We ran r²SCAN on an Ag-on-Al substitution in 2H-aluminium nitride (charge -2, atom: Al with 4 N at 1.80 to 1.91 Å, 3.1 Å from the defect) and found that its ground-state partial charge on aluminum from Bader analysis is 2.40 e and its Δq_Bader(Al) relative to the pristine bulk is 0.00 e. We ran PBEsol on C-for-O substitution in the TiN(001)/a-Ta2O5/TiN(001) stack (excess O: 5.2 nm⁻²) (in the electrode's outer plane at interface 1, at a site bonded to 1 Ta + 1 Ti, 8.6×10¹³ per cm²) (remark: one site in one model; the defect moves or rebonds away from this site) and found that its Bader charge on C is -0.80 e. When a C-on-Al substitution adjacent to a N-on-O substitution in alpha-aluminium oxide (charge +1, spin 1/2, about C1 symmetry, nucleus: N with 1 C at 1.33 Å and 2 Al at 2.05 to 2.13 Å, part of the defect and with the most spin) is calculated with r²SCAN on HSE06 geometries (remark: this charge is never the stable one), the ¹⁴N NQCC is -3.83 MHz and the spin density integrated over the atom's Voronoi cell is 0.576 electrons. When substitutional Bi on the Se site in freestanding 1T-PtSe2 monolayer is calculated with rev-vdW-DF2 (remark: a lower bound, as the guest's own compounds aren't counted; not checked against measurements), the E_form (neutral, Pt-rich, solid Bi reservoir) is 0.63 eV and the E_form (neutral, Se-rich, solid Bi reservoir) is 1.06 eV. When a Zn atom (bonded to 3 O; to 4 O without the defect; 2.52 Å from the defect) at an O vacancy (charge +2; the missing O was bonded to 1 Ga and 2 Zn; nearest metals Zn at 2.4 Å, Zn at 2.5 Å, Ga at 3.0 Å, Zn at 3.6 Å and Zn at 3.6 Å) in In-Ga-Zn oxide (amorphous, 1:1:2 metal atomic ratio) is calculated with r²SCAN (remark: not checked against measurements; a learned potential made the glass; without the cell's charged background, about 0.2 eV higher per unit of positive charge; with the core hole its sign may differ), the initial-state chemical shift of the Zn 1s binding energy from its mean in the defect-free film is 0.60 eV and the Zn 1s BE shift (initial state only, same atom, defective minus pristine) is 1.15 eV. We ran r²SCAN+rVV10//rev-vdW-DF2 on the reaction tmeda* → CH3N(CH3)CH2CHN(CH3)CH3* + H* on Si-terminated NiSi2(111) (tmeda: tetramethylethylenediamine) (remark: the same calculation in rev-vdW-DF2 missed its lab check; the barrier may be too low, as DFT didn't follow the whole path) and found that its activation energy from the adsorbed reactant is 1.61 eV and its saddle-point energy with respect to the gaseous reactant is -0.12 eV. When an O atom (bonded to 1 In, 1 Ga and 2 Zn at 1.90 to 2.23 Å) in amorphous In-Ga-Zn oxide (In:Ga:Zn = 3:1:2) (defect-free, quenched sample 7) is calculated with LAK on r²SCAN geometries (remark: such values missed their lab check; a learned potential made the glass), the ¹⁷O quadrupolar coupling constant C_Q is 1.72 MHz. When a Ru-on-C substitution in hexagonal molybdenum monocarbide in P-6m2, No. 187 (rich limits set by the pure elements or spontaneous vacancies, ignoring other compounds) is calculated with r²SCAN (remark: not checked against measurements; may not be converged with the cell's size), the solution energy of Ru under Mo-rich conditions, relative to bulk Ru is 6.50 eV and the solution energy of Ru under C-rich conditions, relative to bulk Ru is 6.92 eV. We ran RPBE on hexagonal elemental ruthenium in P6_3/mmc, No. 194 (in shear on (11-22) along [11-2-3], other stresses relaxed) (remark: not checked against measurements) and found that its critical engineering shear strain at the stress peak is 17.5 %. When the gas-phase reaction GeH2Cl2 → GeH2Cl + Cl is calculated with a collision-limit estimate on CCSD(T)//PBE0-D3(BJ) (remark: not checked against measurements), the log10 k_∞ (s⁻¹), upper bound, 200 °C is -26.5, the log10 k_∞ (s⁻¹), upper bound, 300 °C is -18.9 and the log10 k_∞ (s⁻¹), upper bound, 400 °C is -13.5. When a H interstitial adjacent to interstitial O in alpha-quartz silicon(IV) oxide (charge 0, C1 symmetry) is calculated with r²SCAN, the H···A distance (A = nearest acceptor faced by the defect H, here O) is 1.902 Å, the d(O–H) at the defect is 0.977 Å and the total spin magnetic moment is 1 μB. When an isolated pair of neutral Cu and Cd atoms (lowest electronic state found, head-on collision, by centre-of-mass energy) is calculated with scalar-relativistic LDA (remark: not checked against measurements), the minimum approach distance at an energy of 1000 eV is 0.617 Å and the minimum approach distance at an energy of 3000 eV is 0.4462 Å. When CH3CHCH2 on the Si-terminated C49-TiSi2(021) surface (a < c < b) is calculated with optB88-vdW//rev-vdW-DF2 (remark: the same calculation in rev-vdW-DF2 missed its lab check), the adsorption energy (negative values indicate binding) is -1.09 eV and the formation energy (reference species: CH4(g), H2(g)) is 1.71 eV. We ran r²SCAN+rVV10 on a surface Mo atom (bonded to 10 Mo, and to Si and Cl of the adsorbate; 0.1 Å above the adsorbate-free surface's top heavy atom; one of 3 alike) beside reacted SiHCl3 (split into SiH (on Mo) and 3 × Cl (on Mo)) on clean Mo(110) (coverage 0.89 per nm²) (remark: other products may be lower) and found that its min. Mo-Mo bond distance is 2.69 Å, its upper end of the Mo–Mo bond-length range is 3.33 Å, its surface–adsorbate Mo–Si bond length is 2.43 Å and its surface–adsorbate Mo–Cl bond length is 2.58 Å. When a surface Ga atom (bonded to 4 O, and to Cl of the adsorbate; 1.8 Å below the adsorbate-free surface's top heavy atom) beside intact adsorbed SiHCl3 on pristine surface of amorphous InGaZnO4 (coverage 0.86 per nm²) is calculated with HSE06 ΔSCF on r²SCAN+rVV10 geometries (remark: its lab check passed, but had no case like this; one small patch, and a learned potential made the glass; partly dissociated, with a bond stretched by over 18%; its calibration, in a metal, may not carry over; at best metastable, as a reacted form is lower), the Ga 2p3/2 BE (vs. E_vac of the adsorbate-free surface, one-point calibration to experiment) is 1123.25 eV. We ran PBEsol ΔSCF on r²SCAN+rVV10 geometries on an N atom (bonded to 2 C and Sn, and to Rh of the surface; one of 2 alike) of intact adsorbed Sn(NMe2)4 on bare Rh(111) (coverage 1.01 per nm²) (remark: its lab check passed, but had no case like this; partly dissociated, with a bond stretched by over 18%; at best metastable, as a reacted form is lower) and found that its BE(N 1s) relative to the Fermi edge with single-line experimental calibration is 397.79 eV. When an In atom (bonded to 6 O; 3.65 Å from the defect) at interstitial H (charge -1; as a hydroxyl; nearest metals Zn at 2.3 Å, Zn at 2.5 Å, Zn at 2.6 Å, In at 2.7 Å and Zn at 3.0 Å) in non-crystalline In-Zn oxide of metal composition In:Zn = 1:3 is calculated with r²SCAN (remark: such values missed their lab check, which had only other elements; a learned potential made the glass; it may ionize in a larger cell; metals trap two of the electrons, and in HSE06 such forms are almost never as stable as charge +1), the ¹¹⁵In quadrupolar coupling constant C_Q is 190 MHz and the electric field gradient asymmetry parameter is 0.58. We ran PBEsol on monoclinic P21/c HfO2 with 3.12% cation-site Sr doping and 1.56% of O sites vacant for charge compensation (clamped to the polar phase's (001) plane at -2% biaxial strain, in its own lowest orientation, one quasi-random Hf31SrO63 cell) (remark: not checked against measurements) and found that its energy relative to the polar orthorhombic Pca2_1 film is -35.6 meV per formula unit. We ran rev-vdW-DF2//r²SCAN+rVV10 on the reaction SiHCl3(g) → SiCl3* + H* (dissociative adsorption; SiCl3 goes to the C atom and H to the Si atom) at an atom of a step's edge and the lower terrace's nearest (bare C and bare Si) on bilayer-stepped 4H-SiC(0001), otherwise H-saturated (2.62 nm² cell) (remark: r2SCAN+rVV10 missed its lab check on barriers) and found that its barrier height referenced to the adsorbed state is 0.06 eV, its ΔE‡ measured from the infinitely separated reactants is -0.34 eV, its reverse barrier is 2.25 eV and its E_a,overall (largest energy increase from any state to a later one) is 0.06 eV. We ran r²SCAN+rVV10 on a rearranged form of bare monoclinic HfO2(001), after replacing 0.9 O per nm² by 2 Br each (1.05 nm² cell) and found that its E_VBM − E_vac for the upper half of the slab is -7.75 eV and its lowest unoccupied state in the upper half of the slab, referenced to the vacuum level is -3.44 eV. When the O–vacancy complex in cubic wolfram in Pm-3n, No. 223 (the lowest of the inequivalent W sites, vacancies in equilibrium, under 1 bar of O2, if no compound forms) is calculated with r²SCAN+rVV10 on rescaled r²SCAN geometries (remark: not checked against measurements), the log10 of the oxygen solubility (atoms per host atom) at 100 °C is -26.9, the log10 of the oxygen solubility (atoms per host atom) at 400 °C is -16.7 and the log10 of the oxygen solubility (atoms per host atom) at 800 °C is -11.9. We ran PBE0-D3(BJ)/SMD//B3LYP-D4 on aq. ClO⁻ oxidation of GeH2(SiH3)-SiH3 (Ge-Si bond, cluster model for SiGe) (3 further explicit waters, etchant at 1 mol/L, one-step oxidation) (remark: this method missed its lab check) and found that its ΔG of the reactant complex vs. separated reactants (25 °C) is 32.9 kJ mol⁻¹, its Gibbs energy of the transition state relative to the separated reactants (Ge-O forms, Si-O forms, Ge-Si breaks and O-Cl breaks, 25 °C) is 50.1 kJ/mol and its Gibbs energy ΔG of the post-reactive complex relative to the reactants at infinite separation (25 °C) is -355.0 kJ mol⁻¹. We ran HSE06 on r²SCAN geometries on an In atom (bonded to 6 O; 2.74 Å from the defect) at interstitial H (charge -1; as a hydroxyl; nearest metals In at 2.5 Å, In at 2.7 Å, In at 2.7 Å, In at 2.7 Å and In at 2.8 Å) in non-crystalline In-Ga oxide of metal composition In:Ga = 3:1 (remark: such values missed their lab check, which had only other elements; a learned potential made the glass; it may ionize in a larger cell; metals trap two of the electrons, and in HSE06 such forms are almost never as stable as charge +1) and found that its ¹¹⁵In quadrupolar coupling constant C_Q is -379 MHz. We ran harmonic transition-state theory on rev-vdW-DF2 on the surface reaction Al(CH3)2Cl2* + Cu* → Al(CH3)Cl2* + Cu(CH3)* on the Al-terminated (001) surface of θ-CuAl2 (remark: this method missed its lab check on barriers; the surface itself rearranges) and found that its log10 k_fwd (s⁻¹ per site, unit coverages) at 200 °C is 2.5, its log10 k_fwd (s⁻¹ per site, unit coverages) at 300 °C is 4.3, its log10 k_fwd (s⁻¹ per site, unit coverages) at 400 °C is 5.6 and its log10(k_rev/s⁻¹) at 300 °C, per site at unit coverages is 3.1. We ran RPBE on Th at the coincidence boundary between Ir (111) and TiN (001) (one solute atom per 1.02 nm², matched at 16:11 surface cells, rotated by 4.3°, TiN strained by 3.6% and 0.3%) (remark: not checked against measurements; an idealized interface, with no sites tried inside the TiN) and found that its lowest segregation energy, referenced to a substitutional site in bulk Ir (negative values favour segregation) is -1.79 eV. When Ca-doped polar orthorhombic ZrO2 (Pca2₁) with Ca on 3.12% of cation sites and charge-compensating vacancies on 1.56% of O sites ((111) film at -1% biaxial strain, one quasi-random Zr31CaO63 cell, uniform polarization reversal with oxygen crossing the cation planes, through Pbcm) is calculated with r²SCAN (remark: the same calculation in r2SCAN+rVV10 missed its lab check; real films switch at far lower fields), the homogeneous-switching coercive field from the path's steepest slope, forward is 15.4 MV/cm and the E_c,int from the path's maximum slope, backward direction is 15.4 MV/cm. When Fe substituting for Al at the (112) antiphase boundary in cubic nickel monoaluminide in Pm-3m, No. 221 (with a shift of 1/2[11-1]) is calculated with PBEsol on r²SCAN geometries (remark: not checked against measurements), the ΔE_seg (site adjacent to the fault plane, nearest position, negative = segregation favored) is -0.389 eV. When a Ge-on-Hf substitution in 1T-hafnium(IV) sulfide is calculated with G0W0 from r²SCAN + r²SCAN+rVV10 relaxation energies (remark: a charge may not be stable; not converged with the cell's size; not checked against measurements), the ε(0/-1) − E_v is 1.25 eV and the ε(-1/-2) − E_v is 1.39 eV. We ran ωB97M-V/SMD//B3LYP-D4 with 12 explicit outer waters on the aqueous equilibrium [Ce(H2O)9]⁴⁺ + C4H4O6²⁻ ⇌ [Ce(C4H4O6)(H2O)6]²⁺ + 3 H2O (ligand, in any protonation state: L-tartrate) (remark: this method missed its lab check; the method's mean absolute error on like measurements is 1.8 log units) and found that its lg K for complex formation at 25 °C is 9.7 and its standard-state reaction Gibbs free energy (25 °C) is -55.3 kJ mol⁻¹. When the gas-phase dissociative ionization e⁻ + SnCl3(OMe) → SnCl2(OMe)⁺ + Cl + 2 e⁻ is calculated with B2GP-PLYP-D3(BJ)//ωB97X-D3(BJ) (remark: not checked against measurements), the thermochemical threshold at 0 K is 11.82 eV. When 1/2[1-10](111) slip in cubic elemental silicon in Fd-3m, No. 227 (in the shuffle set, with 10×10²⁰ free electrons per cm³) is calculated with r²SCAN (remark: not checked against measurements), the unstable SFE with both in-plane and out-of-plane relaxation is 1502 mJ/m² and the u_max/u_slip on the γ-line, relaxed both normal to the plane and sideways is 0.5. We ran one-shot HSE06 on r²SCAN+rVV10 orbitals and geometries on a (001)-cut slab of alpha-PbO2-type TiO2 (Pbcn) with 2 cationic layers and vacuum on both sides (indexed on a 4.5 × 5.5 × 4.9 Å cell, bare) (remark: not checked against measurements; the film left that phase as it relaxed, and what it became depends on the search; these methods wrongly put other TiO2 phases below rutile) and found that its energy difference ΔE relative to the bulk tetragonal rutile (P42/mnm) phase is 748.6 meV per cation.